First-principles data

DFT (r2SCAN) predicts that a neutral Pb-on-K antisite in K2CuPbN6O12 in Fmmm (44-atom cell, from the pure elements) has a formation energy of 2.58 eV.

hybrid DFT (HSE06) predicts that a neutral O vacancy (1-fold site) in PbTiO3 in P21/m (30-atom cell) has a mean outward shift of the defect site's first shell of neighbours of 0.031 Å and a largest shift of a host atom of 0.304 Å.

hybrid DFT (HSE06) gives a (11-20) slab of RbLi2YCl6 in R-3, no. 148 (film thickness 13.0 Å) a mean distance to the nearest neighbour of 2.516 Å, a distance between the film's outermost nuclei of 12.77 Å and a shortest distance between two atoms of 2.273 Å.

hybrid DFT (HSE06) predicts that a (100) slab of ScIn2AlN4 in I-4, no. 82 (film thickness 9.6 Å) has an ionization energy of 5.75 eV.

DFT (PBEsol) predicts that a (101) slab of SrNi2Si2 in I4/mmm, no. 139 (film thickness 7.5 Å) has a density of states within about 0.2 eV of the Fermi level of 0.571 states/eV per atom.

DFT (PBEsol) gives Zr replacing Y in Mg5La2Y in C2/m, no. 12 (sublattice concentration 1/4) a lattice constant a of 7.229 Å, a lattice constant b of 7.235 Å, a lattice constant c of 8.885 Å, a mean distance from the doped site to its 8 nearest neighbours of 3.048 Å and a change in volume per atom of -1.580 %.

hybrid DFT (HSE06) predicts that a (100) film of SrMgPd (about 8 Å thick, with Si for the outermost Pd) has a work function of 3.62 eV.

DFT (PBEsol) gives HfFeGe in P4/nmm, no. 129 (remark: doubtful: the average over energy may be far from the value at the Fermi level itself, and can even change the other way) a density of states within about 0.4 eV of the Fermi level of 0.819 states/eV per atom.

rVV10 predicts that 2H-WTe2 has a bulk modulus of 41 GPa.

HISS+SOC predicts that an ultrathin sheet of MgTeMoO6 in P21212, no. 18 (number of layers: 2) has an electron effective mass of 1.05 electron masses.

r2SCAN+SOC gives Ca2PtZn3Ga4 in P-4m2, no. 115 a density of states within about 0.4 eV of the Fermi level of 0.413 states/eV per atom.

DFT (r2SCAN) gives Nb6Zr2VCr3 in Cmmm, no. 65 a longitudinal speed of sound in a polycrystal of 4.903 km/s, a transverse speed of sound in a polycrystal of 1.674 km/s and an elastic Debye temperature of 221.5 K.

DFT (PBEsol) gives RbMgSbBr6 in P312, no. 149 a shear modulus (Hill average) of 4.99 GPa, a Young's modulus (Hill average) of 13.24 GPa, an elastic constant C11 of 26.49 GPa, an elastic constant C12 of 14.18 GPa and an elastic constant C13 of 9.45 GPa.

HISS gives a (100) slab of K2PdTe2 in Immm, no. 71 (film thickness 12.0 Å) a calculated band gap of 0.00 eV.

DD-r2SCANH gives Ba2La2NiTe2O12 in R-3 a calculated widest gap near the Fermi level of 5.336 eV, a calculated gap between filled and empty levels of 5.336 eV and a largest spin moment on one atom of 1.781 μB.

hybrid DFT (HSE06) gives a (001) slab of In3AsS2 in Immm, no. 71 (film thickness 11.9 Å) a calculated band gap of 0.00 eV.

hybrid DFT (HSE06) gives a (100) slab of CuMnBiSe3 in P21/m, no. 11 (film thickness 15.1 Å) (remark: not the ground state) an electron affinity of 4.13 eV.

hybrid DFT (HSE06) predicts that a (110) slab of TiNb2CN2 in I4/mmm, no. 139 (film thickness 8.7 Å) has a density of states within about 0.2 eV of the Fermi level of 0.310 states/eV per atom.

DFT (PBEsol) gives a (110) slab of Au5Ag4Al in P4/mmm, no. 123 (film thickness 4.2 Å) a density of states within about 0.2 eV of the Fermi level of 0.341 states/eV per atom.

hybrid DFT (HSE06) gives a neutral Si vacancy (next to 4 C) in Si2C in I-4m2, no. 119 (supercell of 54 atoms) a density of states within about 0.4 eV of the Fermi level of 0.135 states/eV per atom.

DFT (r2SCAN) predicts that a neutral Pt vacancy in Pt2NiGa in P4/mmm (32-atom cell) has a mean outward shift of the defect site's first shell of neighbours of -0.065 Å and a largest shift of a host atom of 0.133 Å.

DFT (PBEsol) gives Ti3Au3Zn3AlGa2 in P-1, no. 2 a bulk modulus of 135 GPa.

optPBE-vdW predicts that Co replacing Te in alpha-TeO2 (sublattice concentration 1/8) has a calculated widest gap near the Fermi level of 1.035 eV and a calculated gap between filled and empty levels of 0.434 eV. Experimentally, undoped TeO2 (α, P41212) has an optical gap of 3.75 eV.

TM predicts that a (100) slab of BaPtGa in P4/nmm, no. 129 (film thickness 11.6 Å) has a work function of 2.77 eV.

hybrid DFT (HSE06) predicts that the (11-20) surface of Pt7Ni2 in P-31m (7.1 Å film) (remark: doubtful) has a work function of 5.17 eV.

DFT-LDA predicts that Pb replacing Ta in Ba4Ta2O9 in P63/m, no. 176 (sublattice concentration 1/4) (remark: doubtful: it includes the strain energy of another functional's geometry) has a substitution energy of 9.90 eV.

PET-OMAD-S (machine-learned potential) gives a neutral N vacancy (site 1 of 3) in In5N3P2 in R3m, no. 160 (30-atom supercell, referenced to the pure elements) a formation energy of 1.06 eV.

DFT (r2SCAN) gives LaPt3Cu2 in P6/mmm a lattice constant a of 5.422 Å and a lattice constant c of 4.083 Å.

LDA+U gives Mn2NiPtS4O16 in C2/m a magnetic moment of 0.42 μB per atom.

hybrid DFT (HSE06) predicts that V3Mo3Al in P-1, no. 2 (remark: doubtful: it includes the strain energy of another functional's geometry) has a formation energy of -0.17 eV per atom.

DFT (r2SCAN) predicts that Be2SnSiSb4 in I-4 has a shear modulus (Hill average) of 38.37 GPa, a Young's modulus (Hill average) of 93.91 GPa, an elastic constant C11 of 95.07 GPa, an elastic constant C12 of 38.97 GPa, an elastic constant C13 of 36.99 GPa and an elastic constant C33 of 94.06 GPa.

HSE12 predicts that MnFe4B2P in Fmmm has a largest spin moment on one atom of 3.132 μB.